The point defect Sr_{Ba}× (next to 4 Ba and 4 Sr) in Ba₅Sr₄ [I4/mmm] (27-atom supercell) was studied in r2SCAN+SOC, where its density of states within about 0.4 eV of the Fermi level equals 1.422 states/eV per atom.

Within DFT-HSE06, the (100) surface of W6Mo [I4/mmm] (4.7 Å film) (remark: doubtful: the cells may differ in a second way, such as a distortion that only some of them made, so their differences needn't come from the stated change) is found to have a work function of 4.02 eV.

Within DFT-PBEsol, CaFeO₂Cl [C2/m] is found to have a magnetic moment of 0.78 μB per atom.

The (100) surface of YZnRhGe2 [I-4m2] (6.0 Å film) was studied in HSE12s, where its work function equals 4.26 eV.

Within DFT-r2SCAN, the (100) surface plane of Ba₂Ca₂SbBiS [I4mm] (7.8-Å-thick slab) is found to have a work function of 2.81 eV.

Within r2SCAN+SOC, NbSn₅ [Pmma] is found to have a density of states within about 0.4 eV of the Fermi level of 0.432 states/eV per atom.

Within DFT-PBEsol, the point defect C_{N} (site 2 of 2) in Mg₃MoN₃ [Cmcm] (1-in-12 replacement) (remark: doubtful: the cells may differ in a second way, such as a distortion that only some of them made, so their differences needn't come from the stated change) is found to have a density of states within about 0.4 eV of the Fermi level of 0.341 states/eV per atom.

The (110) surface plane of BiNbO₄ [Cmc2₁] (3.8-Å-thick slab) was studied in DFT-PBEsol, where its electron affinity equals 3.89 eV.

Within AM05, the (110) surface of Heusler HfPd2Al [Fm-3m] (9.0 Å film) is found to have a density of states within about 0.2 eV of the Fermi level of 0.572 states/eV per atom.

Within DFT-r2SCAN, the (11-20) surface plane of Ca₄N₂BrI [R-3m] (5.6-Å-thick slab) is found to have an electron affinity of 2.16 eV.

Within DFT-r2SCAN, the point defect Mg_{Zn} in WZn₆ [Fm-3m] (1-in-24 replacement) is found to have a density of states within about 0.4 eV of the Fermi level of 0.486 states/eV per atom.

The (10-11) surface of Mg7In2 [P-31m] (8.1 Å film) was studied in GAM, where its work function equals 3.64 eV.